Calculated properties

NiPd₃Co (Cm), on the lattice of Pd3RhNi | DFT (PBEsol) | density of states within about 0.2 eV of the Fermi energy 1.261 states/eV per atom | spin polarization ratio near the Fermi energy -77.40 % | largest local spin magnetic moment μ_spin 2.048 Bohr magnetons
Ga₅NSb₄ (Imm2) | DFT-LDA | density of states within about 0.2 eV of the Fermi energy 0.088 states/eV per atom
full-Heusler Co₂MnGe, +3% biaxial strain in the (001) plane | HSE06 hybrid DFT | density of states within about 0.2 eV of the Fermi energy 0.451 states/eV per atom | spin polarization ratio near the Fermi energy -34.08 % | largest local spin magnetic moment μ_spin 3.784 Bohr magnetons [measured: unstrained Co2MnGe (Fm-3m): ordered moment 3.61 μB (for Mn, spin moment, neutron scattering)]
ordered W₀.₅Mo₀.₅IrCo₂ (Amm2), -0.5% biaxial strain in the (001) plane | DFT (PBEsol) | density of states within about 0.2 eV of the Fermi energy 0.791 states/eV per atom | spin polarization ratio near the Fermi energy 5.37 % | largest local spin magnetic moment μ_spin 0.447 Bohr magnetons | strain energy 1.142 meV atom⁻¹ | ⟨σ∥⟩ (tension positive) -2.991 GPa
Ir4Mg3Si (I4/mmm), on the lattice of Ir4Zn3Si | r2SCAN+SOC | density of states within about 0.2 eV of the Fermi energy 0.318 states/eV per atom
CoHf₄Zr (P4/mmm), +2.4% uniaxial strain along [001], other dimensions held | DFT-LDA | density of states within about 0.2 eV of the Fermi energy 1.126 states/eV per atom
RuCeSbO (P4/nmm), on the lattice of CeRuAsO | rev-vdW-DF2 | density of states within about 0.2 eV of the Fermi energy 1.275 states/eV per atom | spin polarization ratio near the Fermi energy 37.37 % | largest local spin magnetic moment μ_spin 0.458 Bohr magnetons
Sn₂Zn₂Sr₃ (Immm), +1.5% biaxial strain in the (001) plane | BEEF-vdW | density of states within about 0.2 eV of the Fermi energy 0.442 states/eV per atom | strain energy 2.658 meV atom⁻¹ | ⟨σ∥⟩ (tension positive) 0.956 GPa
ordered Nb₃Al₀.₅Ga₀.₅C (Amm2), +3% biaxial strain in the (010) plane | BEEF-vdW (remark: doubtful: the average over energy may be far from the value at the Fermi level itself, and can even change the other way) | density of states within about 0.2 eV of the Fermi energy 0.451 states/eV per atom
Pb₃CoSc₃Ge₂ (P-62m) | HSE06 hybrid DFT | density of states within about 0.2 eV of the Fermi energy 0.547 states/eV per atom | spin polarization ratio near the Fermi energy -4.95 % | largest local spin magnetic moment μ_spin 1.816 Bohr magnetons
InAg₄Ba₂Ge₃ (P-4m2) | HSE03 | density of states within about 0.2 eV of the Fermi energy 0.438 states/eV per atom
YNi2P2 (Fddd), on the lattice of YNi2B2 | DFT-LDA | density of states within about 0.2 eV of the Fermi energy 0.385 states/eV per atom
Pt₆CaB₂ (P6/mmm), at 4.5 GPa | HSE06 hybrid DFT | density of states within about 0.2 eV of the Fermi energy 0.239 states/eV per atom
Cu₄AuRh (Pmmm) | r2SCAN meta-GGA | density of states within about 0.2 eV of the Fermi energy 0.679 states/eV per atom
BiPtMgLi (F-43m) | HSE06 hybrid DFT | density of states within about 0.2 eV of the Fermi energy 0.159 states/eV per atom | average band velocity magnitude at EF 7.386 10⁵ m/s
PdRh₂La₂Ge₃ (Amm2), on the lattice of La2Rh2PdSi3 | r2SCAN meta-GGA | density of states within about 0.2 eV of the Fermi energy 0.425 states/eV per atom